Calculated properties

Compound, System, Method, Remark, Result
free-standing (101) slab of polar orthorhombic (Pca21) ZrO2 with 8 cation layers, "polar axis along c, clean surfaces", r²SCAN+rVV10, not checked against measurements; it may have no barrier to the lower form; only metastable, mean cation Bader charge Q_B in cation layer 1 from the positively polarised surface 2.57 e; mean cation Bader charge Q_B in cation layer 2 from the positively polarised surface 2.64 e; mean cation Bader charge Q_B in cation layer 3 from the positively polarised surface 2.67 e; mean cation Bader charge Q_B in cation layer 4 from the positively polarised surface 2.68 e; mean cation Bader charge Q_B in cation layer 5 from the positively polarised surface 2.68 e; mean cation Bader charge Q_B in cation layer 6 from the positively polarised surface 2.69 e
free-standing (100) film of 8 cation layers cut from body-centred tetragonal (P42/mnm) AlN, "5.3 x 5.3 x 3.1 Å reference cell for hkl, uncovered surfaces", r²SCAN+rVV10, not checked against measurements, "avg. cation Bader charge, cation layer no. 1 from surface, avg. of both faces 2.39 e; avg. cation Bader charge, cation layer no. 2 from surface, avg. of both faces 2.42 e; avg. cation Bader charge, cation layer no. 3 from surface, avg. of both faces 2.42 e; avg. cation Bader charge, cation layer no. 4 from surface, avg. of both faces 2.42 e"
"freestanding Hf0.5Zr0.5O2 membrane with (011) faces and 8 cation layers, derived from the monoclinic P21/c polymorph", "interleaved Hf and Zr planes, top and bottom surfaces each with 2 H2O adsorbed per 38 Å² cell", r²SCAN+rVV10, not checked against measurements; sensitive to the arrangement of H, mean Bader charge of the cations in cation layer 1 from the higher-vacuum-level face 2.67 e; mean Bader charge of the cations in cation layer 2 from the higher-vacuum-level face 2.67 e; mean Bader charge of the cations in cation layer 3 from the higher-vacuum-level face 2.66 e; mean Bader charge of the cations in cation layer 4 from the higher-vacuum-level face 2.66 e; mean Bader charge of the cations in cation layer 5 from the higher-vacuum-level face 2.66 e; mean Bader charge of the cations in cation layer 6 from the higher-vacuum-level face 2.66 e
"t-HfO2 (112) slab in vacuum (P42/nmc, 8 cation layers)", "Miller indices referred to a 3.6 × 3.6 × 5.2 Å cell, 3 NH3 adsorbed per 36 Å² surface cell on each side", r²SCAN+rVV10, "not checked against measurements; the film left that phase as it relaxed, and what it became depends on the search", "avg. cation Bader charge, cation layer no. 1 from surface, avg. of both faces 2.62 e; avg. cation Bader charge, cation layer no. 2 from surface, avg. of both faces 2.65 e; avg. cation Bader charge, cation layer no. 3 from surface, avg. of both faces 2.66 e; avg. cation Bader charge, cation layer no. 4 from surface, avg. of both faces 2.66 e"